PdAuSn₄Bi₄ (C2), 1 + 1 superlattice / SCAN (remark: doubtful: it includes the strain energy of another functional's geometry) / formation energy: -0.04 eV/atom
ZrMoN₂ (P6̄m2) / PBE (remark: doubtful: it includes the strain energy of another functional's geometry) / formation energy: -0.84 eV/atom
Rh2SiGe (Pmc21), 1 + 1 superlattice / SCAN (remark: doubtful: it includes the strain energy of another functional's geometry) / formation energy: -0.77 eV/atom
ordered PtSSe₀.₅Te₀.₅ (Pm) / PBEsol / formation energy: -0.39 eV/atom
ordered ZnS₀.₂₅Se₀.₅Te₀.₂₅ (I4̄2m) / MACE-MPA-0 (machine-learned potential) / formation energy: -0.67 eV/atom
Ag₂CuAl (P4/mmm) / r²SCAN (remark: doubtful: it includes the strain energy of another functional's geometry) / formation energy: 0.00 eV/atom
Y₃SiGeF (Pmm2), 1 + 1 superlattice / PBEsol / formation energy: -1.22 eV/atom
Sc2InGaAl2N6 (P4mm), 2 + 2 superlattice / PBEsol / formation energy: -1.04 eV/atom
CoIrNi2Cu4 (Pc), 2 + 2 superlattice / PET-OMat-S (machine-learned potential) / formation energy: 0.05 eV/atom
Li4Ag2BiSb (P-4m2), 1 + 1 superlattice / revTPSS (remark: doubtful: it includes the strain energy of another functional's geometry) / formation energy: -0.39 eV/atom
ordered MnCuCdAl₀.₅In₀.₅ (P4mm), 1 + 1 superlattice / PBEsol / formation energy: 0.08 eV/atom
B₄AsPSb₂ (R3m), 2 + 2 superlattice / PBEsol / formation energy: 0.18 eV/atom
NiPdGeSi (Pm), 2 + 2 superlattice / PET-OMat-S (machine-learned potential) / formation energy: -0.40 eV/atom
HgAs₂ (I4₁22) / PET-OMAD-S (machine-learned potential) / formation energy: 0.06 eV/atom
NaBiSe₂ (P3m1) / r²SCAN / formation energy: -0.70 eV/atom
Co₂Sb₂PS (Pm) / TPSS (remark: doubtful: it includes the strain energy of another functional's geometry) / formation energy: -0.31 eV/atom